Co8MoNbW2 [P3m1, no. 156], V_W^0 (next to 12 Co, 1 Mo and 3 W), 36-atom supercell, elemental reference states by PET-OMat-S (machine-learned potential) → E_form 2.63 eV
Ag3Mg3Sn [P63/m, no. 176], V_Mg^0, 28-atom supercell, elemental reference states by PBEsol → E_form 0.87 eV
CaCoNiSi2 [I-4m2], neutral Ni-on-Si antisite, 25-atom cell, from the pure elements by HSE06 (remark: doubtful: it includes the strain energy of another functional's geometry) → E_form 1.77 eV
CuGePSe [R3m], neutral P-on-Se antisite, 28-atom cell, from the pure elements by optB88-vdW (remark: doubtful: it includes the strain energy of another functional's geometry) → E_form 0.31 eV
Al3In5P7Sb [Pm, no. 6], In_P^0 (site 7 of 7), 32-atom supercell, elemental reference states by PBEsol (remark: doubtful) → E_form 2.28 eV
AgZr4 [I4/mmm, no. 139], C_i^0, 25-atom host supercell, Zr-rich regime by HSE06 (remark: doubtful: it includes the strain energy of another functional's geometry) → E_form -1.75 eV
LaRh2CoGa4 [R-3m], neutral Ga-on-La antisite, 32-atom cell, from the pure elements by HSE06 (remark: doubtful: it includes the strain energy of another functional's geometry) → E_form 3.50 eV
AsGa3In4P6 [Imm2, no. 44], V_In^0 (site 2 of 4), 28-atom supercell, elemental reference states by MACE-MPA-0 (machine-learned potential) → E_form 3.32 eV
K2NaTiOF5 [I4mm], neutral Na-on-K antisite, 30-atom cell, from the pure elements by AM05 (remark: doubtful: it includes the strain energy of another functional's geometry) → E_form 0.59 eV
Mg3Pb4S3Se4 [R3m, no. 160], V_Pb^0 (site 1 of 4), 42-atom supercell, elemental reference states by optB88-vdW (remark: doubtful: it includes the strain energy of another functional's geometry) → E_form 1.85 eV
I6LaRbTl2 [R3, no. 146], La_Tl^0 (site 1 of 2), 30-atom supercell, elemental reference states by HSE06 (remark: doubtful: it includes the strain energy of another functional's geometry) → E_form -0.18 eV
SiSn [P2/m, no. 10], Sn_i^0, 24-atom host supercell, Sn-rich regime by PBEsol → E_form 1.51 eV
HfO8Si2Ti [C222, no. 21], V_O^0 (site 2 of 3), 48-atom supercell, elemental reference states by MS0 (remark: doubtful: it includes the strain energy of another functional's geometry) → E_form 5.91 eV
Al6NiRu3 [Amm2, no. 38], V_Al^0 (site 1 of 6), 30-atom supercell, elemental reference states by MACE-MPA-0 (machine-learned potential) → E_form 3.08 eV
Al3BaZn [I4mm, no. 107], Al_i^0, 45-atom supercell, elemental reference states by HSE06 (remark: doubtful: it includes the strain energy of another functional's geometry) → E_form 1.46 eV
AlAs4In3 [Amm2, no. 38], V_As^0 (next to 2 Al and 2 In), 32-atom supercell, elemental reference states by r2SCAN+D3(BJ) → E_form 3.57 eV